Simulation summary

Mn2GaSb (space group P4/nmm, #129) by DFT (r2SCAN) => shear modulus 8 GPa, Young's modulus 22 GPa
Lu2RuO5 (space group C2/c, #15) by DFT (r2SCAN) => formation energy -2.78 eV per atom
B3AsP2 (space group Imm2), (112) surface by r2SCAN+rVV10 (remark: may be polar) => surface energy 2.33 J/m²
NbMn2AlC2 (space group P63/mmc), (0001) surface by DFT (PBEsol) => surface energy 2.17 J/m²
Sr6C (space group P-1, #2) by DFT (r2SCAN) => formation energy -0.06 eV per atom
Ca2CuCoN2 (space group Pmmm, #47), double counting: fixed, bands: pbesol, kelvin: 600 by PBEsol+DMFT at 600 K with a fixed double counting => magnetic ions' share of the states at the poorer edge of the gap by DMFT, taken as 0 if there is no gap or a wide band sets it 0.00 %
Cs9(CN)2I7 (space group C2/m, #12) by diffusion Monte Carlo on cohesion (with LDA's fixed nodes, against r2SCAN) => correction by diffusion Monte Carlo to the cohesive energy 0.17 eV per atom
In4As2S3 (space group P1) by r2SCAN+rVV10 => formation energy -0.53 eV per atom
TbFePt2 (space group P63/mmc) by a learned potential, on a structure that the potential relaxed and DFT didn't => volume by a learned potential, on a structure that it relaxed and DFT didn't 18.30 Å³ per atom, formation energy by a learned potential, on a structure that it relaxed and DFT didn't -0.696 eV per atom, energy above rivals by a learned potential, on a structure that it relaxed and DFT didn't 144 meV per atom
Zn5Co2O8 (space group Cm, #8) by r2SCAN+U => largest atomic moment 3.02 μB, magnetisation 0.00 T, lead of parallel spins over the best other order -148 meV per magnetic atom
Ba2Zr3S8 (space group C2/m) by r2SCAN+rVV10 => magnetic moment 0.00 μB per atom
Hf3O (space group R-3c, #167), (10-10)-oriented surface by DFT (r2SCAN) => surface energy 2.13 J/m²